Relaxed structures from a DFT study of the ligand transfer F* + CCl4 → Cl* + CFCl3, which hands Cl to a top Al atom (originally bonded to 5 F) on α-AlF3(01-12) at its fivefold site

They can include metastable forms and reference structures, such as a clean host or a free molecule. Learned potentials proposed many of the starting structures, and made any amorphous part.

A slab (Al48CCl4F144), relaxed in r2SCAN+rVV10 with the first 56 atoms held:
197
Lattice="13.872 0 0 0.5614 13.8607 0 0 0 27.5" pbc="T T F"
F 6.68 0.451 6
F 13.616 0.451 6.001
F 3.353 3.916 6
F 10.285 3.914 6.001
F 6.958 7.379 6.001
F 13.898 7.383 6
F 3.633 10.847 6
F 10.57 10.849 6
F 1.965 0.369 7.363
F 8.901 0.369 7.363
F 3.991 1.794 7.396
F 10.927 1.794 7.397
F 5.574 3.834 7.363
F 12.509 3.834 7.362
F 0.663 5.26 7.395
F 7.6 5.259 7.396
F 2.246 7.3 7.363
F 9.181 7.299 7.362
F 4.272 8.725 7.396
F 11.207 8.725 7.395
F 5.854 10.765 7.363
F 12.791 10.765 7.363
F 0.944 12.19 7.396
F 7.88 12.19 7.396
Al 0.153 0.141 7.579
Al 7.089 0.141 7.579
Al 3.762 3.606 7.579
Al 10.697 3.606 7.58
Al 0.434 7.072 7.579
Al 7.37 7.071 7.579
Al 4.042 10.536 7.579
Al 10.978 10.537 7.579
Al 3.605 0.18 7.966
Al 10.541 0.18 7.967
Al 0.277 3.646 7.966
Al 7.214 3.645 7.967
Al 3.886 7.111 7.966
Al 10.822 7.111 7.965
Al 0.559 10.576 7.966
Al 7.494 10.576 7.966
F 6.93 1.913 8.076
F 13.866 1.913 8.076
F 2.002 3.298 8.083
F 8.938 3.297 8.086
F 3.603 5.378 8.076
F 10.539 5.378 8.075
F 5.611 6.763 8.085
F 12.546 6.763 8.082
F 7.211 8.843 8.075
F 14.147 8.843 8.077
F 2.283 10.227 8.084
F 9.219 10.228 8.083
F 3.883 12.308 8.076
F 10.819 12.308 8.077
F 5.891 13.693 8.084
F 12.827 13.693 8.084
F 4.143 3.337 9.418
F 0.814 6.804 9.421
F 7.748 6.805 9.423
F 4.421 10.27 9.424
F 11.358 10.267 9.418
F 1.094 13.732 9.423
F 8.029 13.734 9.422
F 11.061 3.356 9.455
F 3.293 0.603 9.615
F 10.23 0.601 9.616
F 6.917 4.073 9.618
F 13.836 4.069 9.614
F 3.57 7.537 9.614
F 10.508 7.519 9.617
F 7.178 11.001 9.614
F 14.119 11 9.615
F 5.458 0.597 10.877
F 12.396 0.592 10.881
F 0.677 2.011 10.876
F 7.607 2.016 10.88
F 2.131 4.061 10.865
F 9.075 4.069 10.933
F 4.276 5.482 10.875
F 11.21 5.474 10.936
F 5.734 7.529 10.872
F 12.674 7.524 10.869
F 0.948 8.945 10.88
F 7.882 8.949 10.876
F 2.411 10.992 10.878
F 9.345 10.994 10.871
F 4.558 12.411 10.883
F 11.495 12.408 10.875
Al 0.275 0.275 11.14
Al 7.212 0.277 11.138
Al 3.882 3.742 11.132
Al 0.551 7.205 11.138
Al 7.487 7.209 11.138
Al 4.163 10.672 11.14
Al 11.098 10.671 11.132
Al 10.823 3.734 11.209
Al 0.419 3.741 11.345
Al 4.023 7.21 11.349
Al 7.632 10.677 11.348
Al 3.746 0.28 11.351
Al 10.681 0.274 11.352
Al 7.356 3.747 11.354
Al 10.959 7.209 11.352
Al 0.697 10.674 11.35
F 3.496 2.043 11.613
F 10.429 2.026 11.628
F 5.599 3.421 11.601
F 12.551 3.403 11.617
F 7.097 5.512 11.617
F 14.043 5.505 11.612
F 2.27 6.887 11.611
F 9.202 6.894 11.615
F 3.775 8.974 11.616
F 10.708 8.975 11.601
F 12.816 10.35 11.609
F 5.879 10.352 11.612
F 7.382 12.439 11.613
F 14.322 12.437 11.617
F 2.554 13.814 11.613
F 9.487 13.809 11.611
F 6.901 0.743 12.874
F 13.844 0.742 12.878
F 3.566 4.209 12.862
F 7.167 7.685 12.869
F 14.117 7.674 12.874
F 3.857 11.137 12.878
F 10.788 11.134 12.865
F 10.566 4.135 12.973
F 4.136 0.008 13.071
F 0.819 3.464 13.062
F 7.739 3.467 13.069
F 4.41 6.937 13.069
F 11.364 6.968 13.062
F 1.093 10.402 13.068
F 8.019 10.401 13.068
F 11.631 13.849 13.07
F 5.725 4.112 14.343
F 2.124 0.634 14.424
F 9.051 0.632 14.432
F 4.288 2.141 14.412
F 11.187 2.106 14.443
F 12.69 4.093 14.449
F 0.941 5.609 14.387
F 7.877 5.623 14.405
F 2.399 7.558 14.428
F 9.328 7.599 14.39
F 4.543 9.072 14.414
F 11.501 9.077 14.393
F 6.008 11.026 14.429
F 12.95 11.031 14.406
F 1.228 12.538 14.412
F 8.155 12.538 14.401
Al 0.38 0.414 14.526
Al 7.311 0.417 14.521
Al 3.994 3.879 14.504
Al 0.653 7.343 14.522
Al 7.591 7.357 14.512
Al 4.265 10.81 14.527
Al 11.205 10.804 14.51
Al 10.94 3.856 14.702
Al 3.889 0.398 14.912
Al 10.821 0.376 14.911
Al 0.579 3.862 14.893
Al 7.471 3.874 14.887
Al 4.165 7.322 14.914
Al 11.095 7.342 14.888
Al 0.837 10.792 14.908
Al 7.778 10.795 14.91
F 5.688 0.082 15.1
F 12.628 0.081 15.1
F 0.256 2.059 15.138
F 7.168 2.064 15.127
F 2.373 3.539 15.066
F 9.242 3.568 15.118
F 3.866 5.518 15.13
F 10.76 5.579 15.073
F 5.966 7.026 15.092
F 12.901 7.024 15.105
F 0.531 8.992 15.124
F 7.459 8.997 15.137
F 2.638 10.487 15.1
F 9.577 10.474 15.084
F 11.072 12.438 15.113
F 4.14 12.457 15.132
F 10.52 0.695 16.516
F 3.606 0.818 16.496
F 0.383 4.29 16.49
F 7.089 4.307 16.45
F 3.881 7.738 16.498
F 10.792 7.787 16.467
F 0.541 11.207 16.49
F 7.504 11.223 16.493
Cl 11.573 3.538 17.131
Cl 9.616 5.471 18.12
Cl 8.992 2.647 18.289
C 10.222 3.862 18.401
Cl 11.063 3.768 19.939

A slab (Al48CCl4F144), relaxed in r2SCAN+rVV10 with the first 56 atoms held:
197
Lattice="13.872 0 0 0.5614 13.8607 0 0 0 27.5" pbc="T T F"
F 6.68 0.451 6
F 13.616 0.451 6.001
F 3.353 3.916 6
F 10.285 3.914 6.001
F 6.958 7.379 6.001
F 13.898 7.383 6
F 3.633 10.847 6
F 10.57 10.849 6
F 1.965 0.369 7.363
F 8.901 0.369 7.363
F 3.991 1.794 7.396
F 10.927 1.794 7.397
F 5.574 3.834 7.363
F 12.509 3.834 7.362
F 0.663 5.26 7.395
F 7.6 5.259 7.396
F 2.246 7.3 7.363
F 9.181 7.299 7.362
F 4.272 8.725 7.396
F 11.207 8.725 7.395
F 5.854 10.765 7.363
F 12.791 10.765 7.363
F 0.944 12.19 7.396
F 7.88 12.19 7.396
Al 0.153 0.141 7.579
Al 7.089 0.141 7.579
Al 3.762 3.606 7.579
Al 10.697 3.606 7.58
Al 0.434 7.072 7.579
Al 7.37 7.071 7.579
Al 4.042 10.536 7.579
Al 10.978 10.537 7.579
Al 3.605 0.18 7.966
Al 10.541 0.18 7.967
Al 0.277 3.646 7.966
Al 7.214 3.645 7.967
Al 3.886 7.111 7.966
Al 10.822 7.111 7.965
Al 0.559 10.576 7.966
Al 7.494 10.576 7.966
F 6.93 1.913 8.076
F 13.866 1.913 8.076
F 2.002 3.298 8.083
F 8.938 3.297 8.086
F 3.603 5.378 8.076
F 10.539 5.378 8.075
F 5.611 6.763 8.085
F 12.546 6.763 8.082
F 7.211 8.843 8.075
F 14.147 8.843 8.077
F 2.283 10.227 8.084
F 9.219 10.228 8.083
F 3.883 12.308 8.076
F 10.819 12.308 8.077
F 5.891 13.693 8.084
F 12.827 13.693 8.084
F 4.144 3.337 9.416
F 0.814 6.805 9.421
F 7.748 6.805 9.424
F 4.421 10.27 9.424
F 11.357 10.267 9.421
F 1.093 13.732 9.424
F 8.029 13.732 9.421
F 11.063 3.355 9.453
F 3.291 0.602 9.615
F 10.23 0.6 9.617
F 6.916 4.076 9.615
F 13.833 4.071 9.612
F 3.574 7.537 9.615
F 10.511 7.519 9.619
F 7.18 10.999 9.614
F 14.118 11.002 9.615
F 5.457 0.596 10.873
F 12.395 0.593 10.883
F 0.674 2.011 10.873
F 7.606 2.015 10.875
F 2.13 4.061 10.86
F 9.076 4.069 10.925
F 4.277 5.484 10.874
F 11.212 5.475 10.935
F 5.737 7.529 10.879
F 12.674 7.525 10.873
F 0.95 8.948 10.878
F 7.883 8.947 10.88
F 2.411 10.994 10.878
F 9.345 10.993 10.876
F 4.556 12.411 10.885
F 11.493 12.407 10.879
Al 0.274 0.277 11.142
Al 7.21 0.276 11.136
Al 3.882 3.743 11.128
Al 0.553 7.207 11.137
Al 7.489 7.207 11.141
Al 4.162 10.672 11.141
Al 11.098 10.67 11.136
Al 10.823 3.735 11.204
Al 0.418 3.742 11.34
Al 7.357 3.745 11.348
Al 7.632 10.675 11.349
Al 3.744 0.28 11.35
Al 10.68 0.274 11.353
Al 4.024 7.21 11.351
Al 10.961 7.208 11.358
Al 0.697 10.676 11.35
F 3.496 2.044 11.611
F 10.428 2.027 11.628
F 5.6 3.419 11.596
F 12.549 3.405 11.616
F 7.099 5.509 11.618
F 14.043 5.506 11.609
F 2.271 6.888 11.611
F 9.204 6.892 11.618
F 3.775 8.974 11.616
F 10.709 8.974 11.606
F 12.816 10.35 11.61
F 5.879 10.351 11.612
F 7.381 12.438 11.612
F 14.321 12.439 11.617
F 2.552 13.817 11.614
F 9.486 13.81 11.61
F 6.894 0.741 12.869
F 13.84 0.745 12.882
F 3.565 4.211 12.855
F 7.178 7.676 12.876
F 14.119 7.684 12.869
F 3.855 11.134 12.879
F 10.789 11.129 12.873
F 10.566 4.145 12.966
F 4.133 0.01 13.07
F 0.814 3.455 13.054
F 7.749 3.463 13.059
F 4.411 6.94 13.073
F 11.358 6.966 13.074
F 1.092 10.409 13.069
F 8.02 10.4 13.069
F 11.634 13.845 13.071
F 5.731 4.114 14.307
F 0.948 5.611 14.331
F 2.121 0.636 14.424
F 9.047 0.626 14.404
F 4.298 2.14 14.412
F 11.186 2.11 14.422
F 7.878 5.617 14.42
F 2.402 7.558 14.438
F 9.333 7.59 14.42
F 4.54 9.072 14.43
F 11.496 9.075 14.426
F 6.005 11.026 14.42
F 12.946 11.032 14.406
F 1.214 12.546 14.425
F 8.153 12.534 14.4
Al 0.374 0.426 14.534
Al 7.308 0.411 14.516
Al 4.003 3.878 14.494
F 12.691 4.092 14.461
Al 0.657 7.341 14.515
Al 7.595 7.354 14.523
Al 4.262 10.81 14.529
Al 11.203 10.806 14.521
Al 10.938 3.85 14.687
Al 3.888 0.398 14.912
Al 10.811 0.386 14.907
Al 0.592 3.874 14.877
Al 7.468 3.864 14.87
Al 4.167 7.319 14.921
Al 11.101 7.33 14.912
Al 0.832 10.793 14.91
Al 7.773 10.794 14.909
F 2.382 3.534 15.044
F 5.686 0.079 15.098
F 12.62 0.104 15.115
F 0.263 2.074 15.147
F 7.169 2.059 15.114
F 9.243 3.561 15.109
F 3.875 5.512 15.126
F 10.761 5.56 15.096
F 5.968 7.025 15.098
F 12.91 7.009 15.101
F 0.529 8.99 15.119
F 7.457 8.997 15.135
F 2.633 10.493 15.102
F 9.573 10.483 15.092
F 11.077 12.446 15.127
F 4.138 12.458 15.131
F 7.036 4.272 16.433
F 3.602 0.819 16.494
F 10.474 0.751 16.496
F 0.439 4.361 16.462
F 3.882 7.721 16.507
F 10.82 7.745 16.499
F 0.533 11.2 16.494
F 7.49 11.222 16.491
Cl 11.745 3.529 17.156
Cl 8.98 3.453 18.176
C 10.64 3.326 18.659
Cl 11.021 1.782 19.374
Cl 11.089 4.643 19.732

A slab (Al48CCl4F144), relaxed in r2SCAN+rVV10 with the first 56 atoms held:
197
Lattice="13.872 0 0 0.5614 13.8607 0 0 0 27.5" pbc="T T F"
F 6.68 0.451 6
F 13.616 0.451 6.001
F 3.353 3.916 6
F 10.285 3.914 6.001
F 6.958 7.379 6.001
F 13.898 7.383 6
F 3.633 10.847 6
F 10.57 10.849 6
F 1.965 0.369 7.363
F 8.901 0.369 7.363
F 3.991 1.794 7.396
F 10.927 1.794 7.397
F 5.574 3.834 7.363
F 12.509 3.834 7.362
F 0.663 5.26 7.395
F 7.6 5.259 7.396
F 2.246 7.3 7.363
F 9.181 7.299 7.362
F 4.272 8.725 7.396
F 11.207 8.725 7.395
F 5.854 10.765 7.363
F 12.791 10.765 7.363
F 0.944 12.19 7.396
F 7.88 12.19 7.396
Al 0.153 0.141 7.579
Al 7.089 0.141 7.579
Al 3.762 3.606 7.579
Al 10.697 3.606 7.58
Al 0.434 7.072 7.579
Al 7.37 7.071 7.579
Al 4.042 10.536 7.579
Al 10.978 10.537 7.579
Al 3.605 0.18 7.966
Al 10.541 0.18 7.967
Al 0.277 3.646 7.966
Al 7.214 3.645 7.967
Al 3.886 7.111 7.966
Al 10.822 7.111 7.965
Al 0.559 10.576 7.966
Al 7.494 10.576 7.966
F 6.93 1.913 8.076
F 13.866 1.913 8.076
F 2.002 3.298 8.083
F 8.938 3.297 8.086
F 3.603 5.378 8.076
F 10.539 5.378 8.075
F 5.611 6.763 8.085
F 12.546 6.763 8.082
F 7.211 8.843 8.075
F 14.147 8.843 8.077
F 2.283 10.227 8.084
F 9.219 10.228 8.083
F 3.883 12.308 8.076
F 10.819 12.308 8.077
F 5.891 13.693 8.084
F 12.827 13.693 8.084
F 4.144 3.336 9.416
F 0.814 6.804 9.421
F 7.747 6.805 9.424
F 4.42 10.27 9.424
F 11.357 10.267 9.42
F 1.093 13.732 9.424
F 8.029 13.732 9.421
F 11.063 3.355 9.453
F 3.291 0.603 9.615
F 10.23 0.6 9.617
F 6.916 4.076 9.616
F 13.834 4.07 9.612
F 3.573 7.537 9.615
F 10.51 7.519 9.618
F 7.18 10.999 9.614
F 14.118 11.002 9.615
F 5.457 0.596 10.873
F 12.395 0.593 10.883
F 0.674 2.011 10.874
F 7.607 2.016 10.875
F 2.131 4.061 10.86
F 9.076 4.069 10.926
F 4.277 5.483 10.873
F 11.212 5.474 10.935
F 5.737 7.529 10.879
F 12.674 7.525 10.872
F 0.95 8.947 10.877
F 7.882 8.947 10.88
F 2.411 10.994 10.879
F 9.345 10.993 10.876
F 4.556 12.411 10.884
F 11.494 12.407 10.878
Al 0.274 0.277 11.142
Al 7.21 0.277 11.136
Al 3.882 3.743 11.128
Al 0.552 7.207 11.137
Al 7.489 7.207 11.141
Al 4.162 10.672 11.141
Al 11.098 10.67 11.136
Al 10.824 3.735 11.204
Al 3.744 0.28 11.35
Al 0.419 3.742 11.341
Al 7.357 3.746 11.348
Al 7.632 10.675 11.349
Al 10.681 0.274 11.353
Al 4.024 7.21 11.351
Al 10.961 7.208 11.357
Al 0.698 10.675 11.35
F 3.496 2.044 11.611
F 10.429 2.027 11.628
F 5.6 3.42 11.596
F 12.55 3.404 11.616
F 7.098 5.51 11.618
F 14.043 5.506 11.609
F 2.271 6.888 11.611
F 9.204 6.892 11.618
F 3.775 8.974 11.616
F 10.709 8.974 11.606
F 12.816 10.35 11.61
F 5.878 10.352 11.612
F 7.381 12.438 11.612
F 14.322 12.438 11.617
F 2.553 13.816 11.614
F 9.486 13.81 11.61
F 6.896 0.742 12.869
F 13.841 0.744 12.882
F 3.565 4.211 12.855
F 7.177 7.678 12.877
F 14.118 7.684 12.869
F 3.856 11.134 12.88
F 10.79 11.13 12.872
F 10.567 4.144 12.967
F 4.134 0.009 13.07
F 0.815 3.456 13.055
F 7.748 3.464 13.06
F 4.412 6.939 13.072
F 11.358 6.967 13.073
F 1.093 10.408 13.069
F 8.017 10.4 13.069
F 11.634 13.844 13.071
F 5.73 4.114 14.311
F 0.948 5.61 14.335
F 2.123 0.636 14.424
F 9.048 0.625 14.409
F 4.298 2.14 14.409
F 11.185 2.109 14.422
F 7.876 5.619 14.42
F 2.401 7.558 14.431
F 9.332 7.592 14.419
F 4.539 9.072 14.427
F 11.498 9.075 14.424
F 6.005 11.025 14.43
F 12.947 11.032 14.404
F 1.217 12.545 14.425
F 8.153 12.535 14.394
Al 0.376 0.425 14.533
Al 7.309 0.412 14.516
Al 4.002 3.878 14.494
F 12.691 4.092 14.463
Al 0.657 7.341 14.514
Al 7.594 7.356 14.524
Al 4.262 10.81 14.529
Al 11.204 10.806 14.519
Al 10.937 3.849 14.689
Al 3.889 0.398 14.911
Al 10.813 0.385 14.907
Al 0.592 3.873 14.879
Al 7.468 3.866 14.871
Al 4.165 7.319 14.918
Al 11.101 7.33 14.91
Al 0.833 10.793 14.91
Al 7.775 10.796 14.91
F 2.382 3.533 15.047
F 5.687 0.078 15.097
F 12.622 0.101 15.114
F 0.264 2.073 15.146
F 7.169 2.06 15.115
F 9.242 3.562 15.108
F 3.874 5.513 15.127
F 10.761 5.562 15.093
F 5.967 7.028 15.098
F 12.91 7.01 15.1
F 0.53 8.99 15.119
F 7.458 9 15.139
F 2.633 10.493 15.103
F 9.574 10.481 15.087
F 11.077 12.445 15.126
F 4.137 12.459 15.131
F 7.044 4.273 16.436
F 10.483 0.746 16.5
F 3.606 0.821 16.493
F 0.436 4.359 16.464
F 3.873 7.722 16.504
F 10.82 7.747 16.497
F 0.531 11.2 16.493
F 7.503 11.231 16.492
Cl 11.728 3.537 17.152
Cl 8.963 3.259 18.17
C 10.627 3.254 18.651
Cl 11.124 1.743 19.366
Cl 10.973 4.601 19.724

A slab (Al48CCl4F144), relaxed in r2SCAN+rVV10 with the first 56 atoms held:
197
Lattice="13.872 0 0 0.5614 13.8607 0 0 0 27.5" pbc="T T F"
F 6.68 0.451 6
F 13.616 0.451 6.001
F 3.353 3.916 6
F 10.285 3.914 6.001
F 6.958 7.379 6.001
F 13.898 7.383 6
F 3.633 10.847 6
F 10.57 10.849 6
F 1.965 0.369 7.363
F 8.901 0.369 7.363
F 3.991 1.794 7.396
F 10.927 1.794 7.397
F 5.574 3.834 7.363
F 12.509 3.834 7.362
F 0.663 5.26 7.395
F 7.6 5.259 7.396
F 2.246 7.3 7.363
F 9.181 7.299 7.362
F 4.272 8.725 7.396
F 11.207 8.725 7.395
F 5.854 10.765 7.363
F 12.791 10.765 7.363
F 0.944 12.19 7.396
F 7.88 12.19 7.396
Al 0.153 0.141 7.579
Al 7.089 0.141 7.579
Al 3.762 3.606 7.579
Al 10.697 3.606 7.58
Al 0.434 7.072 7.579
Al 7.37 7.071 7.579
Al 4.042 10.536 7.579
Al 10.978 10.537 7.579
Al 3.605 0.18 7.966
Al 10.541 0.18 7.967
Al 0.277 3.646 7.966
Al 7.214 3.645 7.967
Al 3.886 7.111 7.966
Al 10.822 7.111 7.965
Al 0.559 10.576 7.966
Al 7.494 10.576 7.966
F 6.93 1.913 8.076
F 13.866 1.913 8.076
F 2.002 3.298 8.083
F 8.938 3.297 8.086
F 3.603 5.378 8.076
F 10.539 5.378 8.075
F 5.611 6.763 8.085
F 12.546 6.763 8.082
F 7.211 8.843 8.075
F 14.147 8.843 8.077
F 2.283 10.227 8.084
F 9.219 10.228 8.083
F 3.883 12.308 8.076
F 10.819 12.308 8.077
F 5.891 13.693 8.084
F 12.827 13.693 8.084
F 4.137 3.338 9.422
F 11.078 3.336 9.421
F 0.816 6.804 9.42
F 4.42 10.271 9.424
F 11.359 10.269 9.421
F 1.094 13.734 9.423
F 8.029 13.73 9.42
F 7.734 6.821 9.451
F 3.291 0.603 9.615
F 10.228 0.605 9.615
F 6.899 4.067 9.614
F 13.837 4.069 9.615
F 3.587 7.537 9.617
F 10.513 7.537 9.613
F 7.181 10.987 9.618
F 14.118 11.001 9.616
F 5.455 0.597 10.876
F 12.394 0.598 10.875
F 0.668 2.016 10.883
F 7.602 2.009 10.868
F 2.128 4.062 10.879
F 9.067 4.056 10.875
F 4.276 5.481 10.882
F 11.223 5.477 10.87
F 5.744 7.53 10.93
F 12.68 7.531 10.865
F 0.95 8.949 10.882
F 7.885 8.942 10.926
F 2.409 10.996 10.88
F 9.347 10.991 10.873
F 4.554 12.412 10.883
F 11.493 12.411 10.877
Al 0.273 0.277 11.138
Al 7.209 0.275 11.135
Al 3.882 3.742 11.138
Al 10.818 3.742 11.136
Al 0.555 7.208 11.135
Al 4.162 10.672 11.141
Al 11.097 10.67 11.136
Al 7.497 7.201 11.203
Al 10.68 0.279 11.348
Al 7.352 3.738 11.347
Al 10.967 7.206 11.345
Al 3.743 0.28 11.35
Al 0.415 3.746 11.351
Al 4.026 7.211 11.354
Al 0.697 10.677 11.351
Al 7.633 10.673 11.354
F 3.491 2.042 11.614
F 10.433 2.042 11.614
F 5.596 3.413 11.607
F 12.535 3.419 11.612
F 7.103 5.49 11.623
F 14.039 5.509 11.614
F 2.269 6.886 11.602
F 9.226 6.868 11.611
F 3.769 8.976 11.616
F 10.717 8.971 11.614
F 5.877 10.357 11.618
F 12.816 10.354 11.613
F 7.382 12.439 11.606
F 14.319 12.44 11.616
F 2.55 13.817 11.613
F 9.488 13.815 11.609
F 6.899 0.737 12.872
F 13.839 0.742 12.877
F 3.569 4.204 12.874
F 10.514 4.215 12.872
F 14.122 7.671 12.872
F 3.851 11.14 12.878
F 10.79 11.143 12.872
F 7.233 7.625 12.951
F 4.131 0.005 13.071
F 11.077 0.002 13.064
F 7.742 3.426 13.057
F 0.8 3.474 13.074
F 4.384 6.935 13.073
F 11.392 6.929 13.054
F 1.084 10.409 13.074
F 8.032 10.436 13.071
F 7.873 5.563 14.342
F 9.378 7.581 14.349
F 2.119 0.633 14.424
F 9.064 0.641 14.384
F 4.261 2.138 14.41
F 11.201 2.142 14.373
F 5.722 4.084 14.41
F 12.66 4.096 14.43
F 0.937 5.605 14.422
F 2.393 7.563 14.423
F 4.539 9.079 14.431
F 11.503 9.084 14.393
F 6.005 11.049 14.426
F 12.946 11.044 14.428
F 1.217 12.54 14.426
F 8.169 12.548 14.419
Al 0.377 0.416 14.523
Al 7.315 0.419 14.52
Al 3.981 3.876 14.52
Al 10.917 3.886 14.521
Al 0.653 7.344 14.521
Al 4.264 10.815 14.525
Al 11.204 10.816 14.517
Al 7.64 7.308 14.668
Al 3.886 0.396 14.912
Al 10.816 0.411 14.903
Al 0.554 3.859 14.917
Al 7.493 3.862 14.887
Al 4.162 7.322 14.904
Al 11.101 7.336 14.883
Al 0.836 10.791 14.917
Al 7.775 10.797 14.902
F 5.686 0.09 15.091
F 12.613 0.094 15.087
F 0.245 2.057 15.134
F 7.193 2.056 15.131
F 2.353 3.549 15.096
F 9.295 3.556 15.091
F 3.849 5.515 15.134
F 10.792 5.534 15.127
F 5.933 7.013 15.065
F 12.902 7.02 15.093
F 0.525 8.992 15.126
F 7.452 9.027 15.095
F 2.636 10.491 15.101
F 9.585 10.49 15.106
F 4.132 12.46 15.135
F 11.071 12.471 15.119
F 3.606 0.815 16.497
F 0.263 4.265 16.504
F 7.194 4.256 16.48
F 8.151 6.904 16.468
F 3.847 7.721 16.495
F 10.842 7.766 16.474
F 0.549 11.196 16.503
F 7.507 11.234 16.491
Cl 10.446 0.97 16.943
C 7.927 7.16 17.963
Cl 6.252 6.866 18.221
Cl 8.37 8.804 18.205
Cl 8.977 6.019 18.708

A slab (Al48CCl4F144), relaxed in r2SCAN+rVV10 with the first 56 atoms held:
197
Lattice="13.872 0 0 0.5614 13.8607 0 0 0 27.5" pbc="T T F"
F 6.68 0.451 6
F 13.616 0.451 6.001
F 3.353 3.916 6
F 10.285 3.914 6.001
F 6.958 7.379 6.001
F 13.898 7.383 6
F 3.633 10.847 6
F 10.57 10.849 6
F 1.965 0.369 7.363
F 8.901 0.369 7.363
F 3.991 1.794 7.396
F 10.927 1.794 7.397
F 5.574 3.834 7.363
F 12.509 3.834 7.362
F 0.663 5.26 7.395
F 7.6 5.259 7.396
F 2.246 7.3 7.363
F 9.181 7.299 7.362
F 4.272 8.725 7.396
F 11.207 8.725 7.395
F 5.854 10.765 7.363
F 12.791 10.765 7.363
F 0.944 12.19 7.396
F 7.88 12.19 7.396
Al 0.153 0.141 7.579
Al 7.089 0.141 7.579
Al 3.762 3.606 7.579
Al 10.697 3.606 7.58
Al 0.434 7.072 7.579
Al 7.37 7.071 7.579
Al 4.042 10.536 7.579
Al 10.978 10.537 7.579
Al 3.605 0.18 7.966
Al 10.541 0.18 7.967
Al 0.277 3.646 7.966
Al 7.214 3.645 7.967
Al 3.886 7.111 7.966
Al 10.822 7.111 7.965
Al 0.559 10.576 7.966
Al 7.494 10.576 7.966
F 6.93 1.913 8.076
F 13.866 1.913 8.076
F 2.002 3.298 8.083
F 8.938 3.297 8.086
F 3.603 5.378 8.076
F 10.539 5.378 8.075
F 5.611 6.763 8.085
F 12.546 6.763 8.082
F 7.211 8.843 8.075
F 14.147 8.843 8.077
F 2.283 10.227 8.084
F 9.219 10.228 8.083
F 3.883 12.308 8.076
F 10.819 12.308 8.077
F 5.891 13.693 8.084
F 12.827 13.693 8.084
F 4.139 3.338 9.422
F 11.077 3.336 9.423
F 0.816 6.803 9.418
F 4.419 10.271 9.425
F 11.359 10.267 9.42
F 1.093 13.736 9.423
F 8.029 13.734 9.42
F 7.735 6.822 9.452
F 3.289 0.605 9.614
F 10.227 0.606 9.614
F 6.903 4.062 9.617
F 13.838 4.068 9.616
F 3.588 7.539 9.616
F 10.508 7.535 9.612
F 7.181 10.983 9.618
F 14.118 11.001 9.616
F 5.454 0.601 10.874
F 12.394 0.598 10.872
F 0.668 2.016 10.885
F 7.605 2.011 10.883
F 2.13 4.063 10.878
F 9.067 4.056 10.884
F 4.279 5.482 10.878
F 11.22 5.476 10.871
F 5.746 7.534 10.924
F 12.676 7.526 10.862
F 0.949 8.949 10.88
F 7.884 8.941 10.942
F 2.408 10.995 10.881
F 9.346 10.99 10.869
F 4.554 12.413 10.878
F 11.493 12.41 10.875
Al 0.272 0.277 11.139
Al 7.207 0.276 11.136
Al 3.883 3.743 11.137
Al 10.819 3.74 11.14
Al 0.554 7.208 11.132
Al 4.161 10.674 11.142
Al 11.096 10.669 11.135
Al 7.495 7.199 11.203
Al 3.742 0.281 11.348
Al 10.68 0.278 11.346
Al 10.964 7.205 11.342
Al 0.417 3.745 11.352
Al 7.352 3.739 11.355
Al 4.029 7.212 11.352
Al 0.696 10.677 11.353
Al 7.633 10.677 11.356
F 3.49 2.044 11.613
F 10.433 2.041 11.615
F 5.596 3.413 11.611
F 12.537 3.419 11.613
F 7.1 5.49 11.623
F 14.04 5.508 11.613
F 2.271 6.886 11.6
F 9.223 6.867 11.614
F 3.77 8.977 11.618
F 10.716 8.969 11.611
F 5.876 10.36 11.62
F 12.815 10.353 11.612
F 7.378 12.442 11.6
F 14.317 12.44 11.616
F 2.549 13.817 11.612
F 9.488 13.812 11.606
F 6.893 0.727 12.874
F 13.833 0.74 12.878
F 3.574 4.21 12.873
F 10.519 4.211 12.878
F 14.109 7.673 12.862
F 3.849 11.146 12.876
F 10.792 11.139 12.87
F 7.231 7.595 12.961
F 4.129 0.003 13.066
F 11.084 0.002 13.06
F 0.804 3.474 13.074
F 7.734 3.454 13.075
F 4.413 6.935 13.066
F 11.368 6.924 13.056
F 1.077 10.41 13.077
F 8.037 10.462 13.071
F 9.062 0.644 14.346
F 2.397 7.578 14.335
F 2.112 0.633 14.412
F 4.263 2.142 14.389
F 11.205 2.138 14.385
F 5.723 4.091 14.443
F 12.666 4.093 14.433
F 0.958 5.606 14.416
F 7.864 5.575 14.44
F 9.364 7.559 14.427
F 4.553 9.09 14.42
F 11.49 9.072 14.374
F 12.94 11.026 14.448
F 6.002 11.078 14.419
F 1.204 12.541 14.436
Al 0.369 0.417 14.527
Al 7.315 0.417 14.523
Al 3.981 3.879 14.52
Al 10.922 3.881 14.527
Al 0.666 7.343 14.504
Al 4.266 10.825 14.523
Al 11.197 10.805 14.517
F 8.175 12.55 14.463
Al 7.613 7.32 14.685
Al 3.88 0.404 14.903
Al 10.804 0.404 14.897
Al 7.494 3.849 14.92
Al 0.562 3.861 14.917
Al 4.141 7.335 14.885
Al 11.121 7.328 14.882
Al 0.837 10.785 14.925
Al 7.769 10.802 14.911
F 7.421 9.04 15.037
F 5.679 0.093 15.088
F 12.603 0.1 15.096
F 7.195 2.048 15.133
F 0.246 2.06 15.138
F 2.359 3.543 15.099
F 9.298 3.554 15.094
F 3.836 5.526 15.119
F 10.799 5.527 15.135
F 5.915 7.023 15.112
F 12.915 7.006 15.066
F 0.539 8.981 15.13
F 2.638 10.493 15.096
F 9.58 10.48 15.107
F 4.122 12.469 15.137
F 11.064 12.465 15.102
F 3.594 0.839 16.483
F 7.198 4.198 16.52
F 0.28 4.281 16.501
F 3.748 7.746 16.451
F 10.91 7.757 16.479
F 0.558 11.191 16.512
F 7.481 11.172 16.509
Cl 10.395 0.935 16.935
Cl 8.223 7.116 17.13
F 6.149 8.577 17.545
C 6.765 7.596 18.186
Cl 5.718 6.235 18.414
Cl 7.43 8.188 19.689
